Calculated properties

In₂Al₄O₉ (P3̄c1) was studied in evGW0 from r²SCAN, where its smallest direct gap from eigenvalue self-consistent GW0 equals 6.36 eV.

Within evGW0 from r²SCAN, YF₃ (P3̄c1) is found to have a smallest direct gap from eigenvalue self-consistent GW0 of 12.64 eV.

Experimentally, AlAs (F-43m) has a smallest direct gap of 3.13 eV (Gamma-Gamma). AlAs was studied in evGW0 from r²SCAN, where its smallest direct gap from eigenvalue self-consistent GW0 equals 3.34 eV.